shandite-type Rh3Pb2Se2 by r2SCAN meta-GGA => a (hexagonal axes) 5.772 angstrom, c (hexagonal axes) 14.605 angstrom
perovskite phase of BaZrO3, (001) film at +3% biaxial strain, space group Ima2, pseudocubic axes a ≤ b by DFT (PBEsol) (remark: not checked against measurements; functionals disagree on how polar it is) => average a-axis polar displacement of zirconium atoms 0.056 angstrom, average polar displacement of Zr along b 0.056 angstrom, average Zr polar off-centering along c 0.000 angstrom
(Sr, F) co-doped rutile TiO2 with 1 Sr replacing Ti and 2 F replacing O in 8 formula units, lowest arrangement found, stress-free, space group Imm2, the ideal rutile cell's axes a ≤ b, single domain at 0 K and fixed strain by r2SCAN+rVV10 with PBEsol's Born charges and ε∞ (remark: this method missed its lab check; undoped rutile TiO2 comes out much too soft) => large-signal ε_r (E ∥ b, ±1 MV/cm) 35.3, induced polarisation along the b axis at 1 MV/cm, in the stiffer sense 3.02 μC/cm², volumetric capacitive energy density at 1 MV cm⁻¹ along b, for the field sign giving the smaller induced polarization 1.50 J/cm³, induced polarisation along the b axis at 1 MV/cm (softer polarity) 3.06 μC/cm², energy stored per unit volume in a 1 MV/cm field along the softer of the ±b directions 1.53 J/cm³
gaseous SeOF3, name: trifluorooxoselenium by ωB97M-V//ωB97X-D3(BJ) (remark: not checked against measurements) => first vertical ionization energy 12.27 eV, adiabatic ionisation energy 10.30 eV, vertical first electron affinity 4.06 eV, negative-ion vertical detachment energy 5.72 eV
pristine CoSi2(111) terminated by a complete Si–Co–Si triple layer, surface Co atom (bonded to 7 Si, and to 2 C of the adsorbate; 0.4 Å below the adsorbate-free surface's top heavy atom) beside intact adsorbed CpH, coverage 0.91 per nm² by PBEsol ΔSCF on r2SCAN+rVV10 geometries (remark: its lab check passed, but had no case like this; its calibration, in a metal, may not carry over) => Co 2p3/2 XPS peak position on a Fermi-referenced binding-energy scale calibrated with one measured line 778.51 eV
Re(NH2) + O⁺ + 2e⁻ channel in the electron ionization of gas-phase ReO(NH2) by ωB97M-V//ωB97X-D3(BJ) (remark: not checked against measurements) => thermodynamic threshold energy at 0 K 20.40 eV
amorphous InGaZnO4 of low density (4.75 g/cm³), Ga atom (bonded to 4 O; 3.99 Å from the defect) at interstitial H (charge +1; as a hydroxyl; nearest metals Ga at 2.4 Å, Ga at 2.6 Å, Zn at 2.7 Å, Zn at 2.9 Å and In at 3.2 Å) by r2SCAN meta-GGA (remark: such values missed their lab check; a learned potential made the glass; the sign means little, as η is near 1) => ⁷¹Ga QCC (C_Q) 13.6 MHz, η_Q 0.98
Si(100)-(2×1):H with H–Si–Si–H dimers, surface Si atom (bonded to 3 Si, and to Zr of the adsorbate; 0.2 Å above the adsorbate-free surface's top heavy atom) beside the adsorbed product of the step Si-H* + Zr(NMe2)4 → Si-Zr(NMe2)3* + HNMe2, coverage 0.85 per nm² by r2SCAN+rVV10 (remark: the product may have lower forms) => smallest bond length d(Si–Si) 2.38 angstrom, max. Si-Si bond distance 2.43 angstrom, r(Si_surf–Zr_ads) 2.82 angstrom
monoclinic ZrO2 (P21/c), Al on Zr's site next to interstitial H, charge 0, C1 symmetry by PBEsol at r2SCAN's lattice => length of the H–O bond at the defect center in a supercell of 72 lattice sites with single-k-point sampling 0.986 angstrom, H···O distance from the defect's H to the nearest acceptor it faces (72-site supercell, single k-point) 2.097 angstrom, mean Al–O distance over 3 neighbors of the defect Al atom in a 72-site cell with one k-point 1.919 angstrom
an O vacancy in amorphous In-Ga-Zn oxide (In:Ga:Zn = 2:1:1) by HSE06 hybrid DFT (remark: a learned potential made the glass; probably too shallow; leaves out levels buried in the valence band; some of its traps are shallow in r2SCAN, and may ionise in a larger cell) => std. dev. over sites of the occupied defect KS level, charge 0 0.35 eV
free pair of neutral potassium and nickel atoms, lowest electronic state found, relative to the separate atoms by scalar-relativistic LDA (remark: not checked against measurements) => interatomic potential energy U(r) at r = 0.2 Å 9976.9 eV, interatomic potential energy U(r) at r = 0.25 Å 6177.9 eV, interatomic potential energy U(r) at r = 0.3 Å 3967.8 eV, interatomic potential energy U(r) at r = 0.35 Å 2658.4 eV, interatomic potential energy U(r) at r = 0.4 Å 1860.7 eV, interatomic potential energy U(r) at r = 0.45 Å 1354.7 eV
gas-phase dissociative ionization e⁻ + ReO(OMe) → Re(OMe)⁺ + O + 2 e⁻ by ωB97M-V//ωB97X-D3(BJ) (remark: not checked against measurements) => thermodynamic threshold energy at 0 K 14.34 eV
non-crystalline HfO2 layer over a non-crystalline Al2O3 underlayer, O atom (bonded to 3 Hf at 2.06 to 2.22 Å; 1.7 Å from the defect's centre; 2.6 Å into the amorphous HfO2 from the interface) at an O vacancy (charge +2; 4.1 Å into the amorphous HfO2 from the interface) in a stack by HSE06 ΔSCF (remark: atoms' shifts narrowly missed their lab check; one small model of the interface) => XPS binding-energy shift of O 1s from the same atom's defect-free value 0.63 eV
SiCl4* dissociation to SiCl3* + Cl* over the Ru/Si-terminated CsCl-type RuSi(110) slab by RPBE//rev-vdW-DF2 (remark: DFT didn't follow the whole path) => E_TS relative to the gas-phase reactant 1.51 eV
N on O's site in amorphous Ga-Zn oxide (Ga:Zn = 1:2), at an O site originally bonded to Ga at 1.82 Å, Zn at 1.92 Å, Zn at 1.99 Å, Fermi level at the conduction band minimum, against ½N2 and ½O2 by r2SCAN meta-GGA (remark: a learned potential made the glass; not checked against measurements, and a related check on crystals missed; a single hole may be bound too weakly; one site in one model) => formation energy in charge state 0 4.30 eV
ZrO2:La,Ga (P21/c monoclinic), La on 3.12% and Ga on 3.12% of cation sites, compensating vacancies on 1.56% of O sites, stress-free, one quasi-random Zr30LaGaO63 cell by r2SCAN meta-GGA (remark: not checked against measurements) => total energy difference with respect to the polar Pca2_1 polymorph -33.3 meV per formula unit
O vacancy with added H near the amorphous Al2O3/amorphous SiO2 interface, 0.6 Å into the amorphous Al2O3 from interface 1 by HISS (remark: one site in one model; one charge is only metastable; the glass itself may hold the carrier; includes a wider rearrangement of the stack; the same calculation in HSE06 missed its lab check) => +1/0 CTL referenced to the VBM of amorphous Al2O3 6.68 eV
normal O site near the interface of an amorphous Al2O3 film on amorphous InGaZn4O7, 3.7 Å into the amorphous InGaZn4O7 from interface 1, total charge +1, reaction: O-H → H on another O, sought towards the channel's middle by HISS (remark: one path at one site in one model; the reactants have a lower arrangement; not checked against measurements) => ΔE‡ (forward) 0.26 eV, reaction energy, ΔE 0.04 eV
Si-doped InP (F-43m, 6.1×10²⁰ cm⁻³, 3.12% of In sites substituted), periodic array of neutral dopants, at the undoped r2SCAN+rVV10 lattice, no spin-orbit coupling by HSE06 on r2SCAN geometries (remark: not checked against measurements) => valence-band shift ΔE_v relative to the undoped crystal, aligned at the host cores -0.059 eV, band-unfolding weight of the VBM state 97 %, VBM weight on Si 0.3 %, energy shift of the bottom of the conduction band on doping, with the cores of the host atoms lined up -0.157 eV, unfolded spectral weight of the conduction band minimum 91 %, Si-projected weight of the conduction-band edge 2.9 %
MoO2(OH)⁻ + OH channel of dissociative attachment to MoO2(OH)2 in the gas phase by B2GP-PLYP-D3(BJ)//ωB97X-D3(BJ) (remark: not checked against measurements) => thermodynamic threshold energy at 0 K 2.89 eV
the aqueous equilibrium [SiF2(OH)3]⁻ ⇌ [SiO2F2]²⁻ + H2O + H⁺ by ωB97M-V/SMD//B3LYP-D4 with 12 explicit outer waters (remark: this method missed its lab check; the method's mean absolute error on like measurements is 1.6 log units) => acid ionization constant (pK_a) at 25 °C 10.8, standard Gibbs energy of reaction (Δ_rG°) at 25 °C 61.6 kJ/mol
a free-standing (010) film of 6 cation layers cut from polar orthorhombic (Pca21) Hf0.5Zr0.5O2, polar axis c, Hf and Zr in alternate planes, with 1 × (3 O replaced by 2 N) on each face per 27 Å² cell by LDA on r2SCAN+rVV10 geometries (remark: not checked against measurements) => specific surface energy (mean of both faces, relative to the crystal and free NH3 and H2O at 0 K) 5.01 J m⁻², total energy referenced to the monoclinic (P21/c) bulk crystal and isolated NH3 and H2O at T = 0 K 1428.7 meV per cation, bulk energy of the parent phase with respect to monoclinic P21/c bulk 43.3 meV per cation, reaction energy per 3 O replaced by 2 N in the bare film, consuming NH3 and releasing H2O (negative if favorable) 4.956 eV, magnitude of the vacuum-level step across the film 1.25 eV
gas-phase ion-pair formation e⁻ + Si(nPr)(OMe)2 → Si(OMe)2⁺ + nPr⁻ + e⁻ by ωB97M-V//ωB97X-D3(BJ) (remark: not checked against measurements) => thermodynamic threshold energy at 0 K 10.08 eV
oxygen vacancy (V_O) in amorphous indium gallium zinc oxide with In:Ga:Zn = 3:1:1, 168-atom sample no. 8 by DD-PBE0 (remark: a learned potential made the glass; not checked against measurements) => (+2/0) charge transition level below the conduction band minimum, between the most stable site of each charge state -0.35 eV
amorphous In-Ga-Zn oxide (In:Ga:Zn = 5:1:6), 6 Ga atoms, defect-free, quenched sample 3 by HSE06 on r2SCAN geometries (remark: such values missed their lab check; a learned potential made the glass) => average magnitude of the ⁷¹Ga quadrupole coupling constant C_Q over all Ga atoms 18.3 MHz, mean absolute ⁷¹Ga quadrupolar coupling constant C_Q over the 5 sites coordinated by 4 O atoms 19.3 MHz
the gas-phase dissociation H2CS → CH2 + S by r2SCAN-D4//ωB97X-D3(BJ) (remark: not checked against measurements) => BDE(0 K) 5.33 eV
elementary step CH3NC(CH3)NCH* + * → CH3CNCH3* + HCN* on Ru(10-11) by RPBE//rev-vdW-DF2 (remark: not checked against measurements) => surface reaction energy ΔE, each adsorbate in its own cell -0.24 eV
4H-SiC, Au_i defect, net spin 1 μB at charge +2 and 0 μB at charge +1, in a metastable form at charge +1 by r2SCAN meta-GGA (remark: such values missed their lab check) => emission FWHM at 0 K for electron capture in charge state +2 0.31 eV
tetragonal GeSi3 (#115), La_Ge defect, an ordered alloy by r2SCAN with HSE06 band edges (remark: this method missed its lab check) => most positive stable charge 1 e, lowest charge state that is stable -1 e
tetragonal (P42/nmc) ZrO2 with S on 3.12% of the anion sites, stress-free, Zr32O62S2 cell by DFT (PBEsol) (remark: the same calculation in r2SCAN+rVV10 missed its lab check; the tetragonal cell is distorted, and is tetragonal only on average; functionals disagree widely) => average low-frequency dielectric constant at constant strain 59.6, smallest principal static relative permittivity, strain-clamped 21.0, intermediate principal static dielectric constant (strain-clamped) 53.8, highest principal static relative permittivity at constant strain 104.0
an isolated pair of neutral Na and Co atoms, lowest electronic state found, head-on collision, by centre-of-mass energy by scalar-relativistic PBE0 (remark: not checked against measurements) => turning-point distance for a collision energy of 1000 eV 0.4174 angstrom, turning-point distance for a collision energy of 3000 eV 0.2737 angstrom
gas-phase dissociative ionization e⁻ + SiH3(SMe) → SiH3 + SMe⁺ + 2 e⁻ by ωB97M-V//ωB97X-D3(BJ) (remark: not checked against measurements) => thermodynamic threshold energy at 0 K 12.80 eV